DFT results

At the r2SCAN meta-GGA level, LiNbTeS in R3m shows a total magnetic moment per atom of 0.00 μ_B/atom.
According to r2SCAN meta-GGA, Sc3Rh4In in Im-3m has a total magnetic moment per atom of 0.00 μ_B/atom.
According to r2SCAN meta-GGA, Li$_2$MgB$_2$ in P$\bar{6}$m2 has a total magnetic moment per atom of 0.00 μ_B/atom.
At the r2SCAN meta-GGA level, RbPt$_4$Si$_4$ in I4/m shows a total magnetic moment per atom of 0.00 μ_B/atom.
According to r2SCAN+rVV10, SrThSb in I4/mmm has a total magnetic moment per atom of 0.00 μ_B/atom.
According to r2SCAN meta-GGA, ScMgB$_2$N in R3m has a total magnetic moment per atom of 0.00 μ_B/atom.
According to r2SCAN meta-GGA, TiRuIrIn in P4$_2$/mmc has a total magnetic moment per atom of 0.00 μ_B/atom.
According to r2SCAN meta-GGA, K$_3$AlBiAs in Pmc2$_1$ has a total magnetic moment per atom of 0.00 μ_B/atom.
At the r2SCAN+rVV10 level, K$_3$BC$_2$N$_2$ in I4/mmm shows a total magnetic moment per atom of 0.00 μ_B/atom.
At the r2SCAN meta-GGA level, CoB$_2$N$_2$ in P3m1 (remark: the magnetic order is undecided) shows a total magnetic moment per atom of 0.37 μ_B/atom.
According to r2SCAN meta-GGA, SmPaC$_2$ in R$\bar{3}$m (remark: 4f moments left out) has a total magnetic moment per atom of 0.00 μ_B/atom.
According to r2SCAN+rVV10, Sc$_2$HfHg$_3$C$_2$ in P$\bar{3}$m1 has a total magnetic moment per atom of 0.00 μ_B/atom.
At the r2SCAN meta-GGA level, YInSe$_2$ in R$\bar{3}$m shows a total magnetic moment per atom of 0.00 μ_B/atom.
At the r2SCAN+rVV10 level, Te$_3$O$_8$ in C2 shows a total magnetic moment per atom of 0.00 μ_B/atom.
At the r2SCAN meta-GGA level, V$_2$H in C222 shows a total magnetic moment per atom of 0.00 μ_B/atom.
At the r2SCAN meta-GGA level, nickelphosphide (Ni$_3$P) shows a total magnetic moment per atom of 0.00 μ_B/atom.
At the r2SCAN meta-GGA level, Sr$_3$Cu$_2$Be$_2$As$_4$ in P$\bar{3}$m1 shows a total magnetic moment per atom of 0.00 μ_B/atom.
According to r2SCAN meta-GGA, Cs$_2$CdO$_2$ in I4/mmm has a total magnetic moment per atom of 0.00 μ_B/atom.
At the r2SCAN meta-GGA level, In$_2$Se$_5$ in I4/m shows a total magnetic moment per atom of 0.00 μ_B/atom.
At the r2SCAN meta-GGA level, Th$_3$Si$_5$H in P$\bar{6}$2m shows a total magnetic moment per atom of 0.00 μ_B/atom.
According to r2SCAN meta-GGA, Cs2ZrF6 in Fm-3m has a total magnetic moment per atom of 0.00 μ_B/atom.
At the HSE06 hybrid DFT level, InSbO$_4$ in P2/c shows a total magnetic moment per atom of 0.00 μ_B/atom.
At the r2SCAN+rVV10 level, K$_2$Sc$_2$As$_2$O$_7$ in P$\bar{3}$m1 shows a total magnetic moment per atom of 0.00 μ_B/atom.
At the DFT (PBEsol) level, rock-salt ZrC in Fm$\bar{3}$m shows a total magnetic moment per atom of 0.00 μ_B/atom.